| Crystal | System | Functional | Remark | Result |
|---|---|---|---|---|
| amorphous gallium zinc oxide with an atomic Ga:Zn ratio of 2:1 | Ga atom (bonded to 4 O; 2.37 Å from the defect) at interstitial H (charge +1; as a hydroxyl; nearest metals Ga at 2.4 Å, Zn at 2.5 Å, Ga at 2.5 Å, Ga at 2.6 Å and Zn at 3.3 Å) | HSE06 on r2SCAN geometries | such values missed their lab check; a learned potential made the glass | ⁷¹Ga quadrupolar coupling constant C_Q 18.8 MHz |
| amorphous indium gallium oxide with an atomic In:Ga ratio of 2:1 | Ga atom (bonded to 5 O; 3.95 Å from the defect) at interstitial H (charge -1; as H on metal; nearest metals In at 1.8 Å, In at 2.0 Å, In at 3.0 Å, In at 3.4 Å and Ga at 3.5 Å) | HSE06 on r2SCAN geometries | such values missed their lab check; a learned potential made the glass; usually not the lowest form at this charge; includes a lasting rearrangement of the glass | ⁷¹Ga quadrupolar coupling constant C_Q -7.9 MHz |
| a-InGaZnO (In:Ga:Zn = 1:3:2) | Ga atom (bonded to 5 O; 3.29 Å from the defect) at interstitial H (charge -1; as H on metal; nearest metals In at 1.9 Å, Ga at 1.9 Å, Zn at 2.0 Å, Ga at 3.1 Å and Ga at 3.3 Å) | r²SCAN | such values missed their lab check; a learned potential made the glass; usually not the lowest form at this charge | ⁷¹Ga quadrupolar coupling constant C_Q 20.6 MHz; asymmetry parameter η of the electric field gradient tensor 0.75 |
| amorphous indium gallium oxide with an atomic In:Ga ratio of 1:2 | Ga atom (bonded to 4 O at 1.78 to 1.90 Å), sample 3, generated by quenching, no defect introduced | r2SCAN with semicore states | such values missed their lab check; a learned potential made the glass | ⁷¹Ga quadrupolar coupling constant C_Q -30.0 MHz |
| amorphous gallium zinc oxide with an atomic Ga:Zn ratio of 1:2 | Ga atom (bonded to 4 O at 1.83 to 1.88 Å), sample 3, generated by quenching, no defect introduced | r2SCAN with semicore states | such values missed their lab check; a learned potential made the glass | ⁷¹Ga quadrupolar coupling constant C_Q 19.1 MHz |
| amorphous gallium zinc oxide with an atomic Ga:Zn ratio of 5:1 | Ga atom (bonded to 4 O; 3.58 Å from the defect) at interstitial H (charge -1; as a hydroxyl; nearest metals Ga at 2.3 Å, Ga at 2.5 Å, Ga at 2.6 Å, Zn at 2.7 Å and Ga at 2.9 Å) | HSE06 on r2SCAN geometries | such values missed their lab check; a learned potential made the glass; metals trap two of the electrons; the sign means little, as η is near 1 | ⁷¹Ga quadrupolar coupling constant C_Q -18.7 MHz |
| a-InGaZnO (In:Ga:Zn = 2:1:3) | Ga atom (neighbours O at 1.85, 1.93, 1.94 and 2.05 Å; H at 1.65 Å; nearest metal Zn at 2.70 Å; 1.65 Å from the defect) at interstitial H (charge -1; as H on metal; nearest metals Ga at 1.6 Å, In at 1.9 Å, Zn at 2.7 Å, Zn at 3.0 Å and Ga at 3.2 Å) | r²SCAN | such values missed their lab check; a learned potential made the glass; usually not the lowest form at this charge; the sign means little, as η is near 1 | ⁷¹Ga quadrupolar coupling constant C_Q -12.7 MHz; asymmetry parameter η of the electric field gradient tensor 0.95 |
| amorphous Ga2O3 | Ga atom (neighbours O at 1.89, 1.94, 1.94 and 1.97 Å; H at 1.65 Å; nearest metal Ga at 2.79 Å; 1.65 Å from the defect) at interstitial H (charge -1; as H on metal; nearest metals Ga at 1.7 Å, Ga at 1.8 Å, Ga at 2.6 Å, Ga at 2.9 Å and Ga at 3.2 Å) | r²SCAN | such values missed their lab check; a learned potential made the glass; usually not the lowest form at this charge | ⁷¹Ga quadrupolar coupling constant C_Q 15.9 MHz; asymmetry parameter η of the electric field gradient tensor 0.83 |
| a-InGaZnO (In:Ga:Zn = 1:2:1) | Ga atom (bonded to 4 O; to 5 O without the defect; 2.33 Å from the defect) at an O vacancy (charge 0; the missing O was bonded to 1 In and 3 Ga; nearest metals Ga at 1.4 Å, In at 2.0 Å, Ga at 2.3 Å, Ga at 2.6 Å and Ga at 3.5 Å) | r²SCAN | such values missed their lab check; a learned potential made the glass | ⁷¹Ga quadrupolar coupling constant C_Q -7.8 MHz; asymmetry parameter η of the electric field gradient tensor 0.65 |
| amorphous In-Ga oxide (In:Ga = 1:1) | Ga atom (bonded to 4 O; 3.45 Å from the defect) at an O vacancy holding one H (charge -1; as H on metal; the missing O was bonded to 2 In and 2 Ga; nearest metals Ga at 2.3 Å, In at 2.3 Å, Ga at 2.5 Å, In at 2.7 Å and Ga at 2.8 Å) | LAK on r2SCAN geometries | such values missed their lab check; a learned potential made the glass; it may ionize in a larger cell; metals trap two of the electrons, and in HSE06 such forms are almost never as stable as charge +1 | ⁷¹Ga quadrupolar coupling constant C_Q 19.6 MHz |
| a-InGaZnO (In:Ga:Zn = 5:1:3) | Ga atom (bonded to 4 O; 3.37 Å from the defect) at an O vacancy holding one H (charge +1; as H on metal; the missing O was bonded to 3 In and 1 Zn; nearest metals Zn at 1.9 Å, In at 2.1 Å, In at 2.2 Å, In at 2.8 Å and Zn at 3.0 Å) | HSE06 on r2SCAN geometries | such values missed their lab check; a learned potential made the glass | ⁷¹Ga quadrupolar coupling constant C_Q -20.2 MHz |
| low-density amorphous InGaZnO4 (5.24 g/cm³) | Ga atom (bonded to 5 O; 3.59 Å from the defect) at an O vacancy (charge +2; the missing O was bonded to 1 In, 1 Ga and 1 Zn; nearest metals Ga at 2.4 Å, In at 2.5 Å, Zn at 2.6 Å, Ga at 2.8 Å and Zn at 3.3 Å) | HSE06 on r2SCAN geometries | such values missed their lab check; a learned potential made the glass | ⁷¹Ga quadrupolar coupling constant C_Q -19.4 MHz |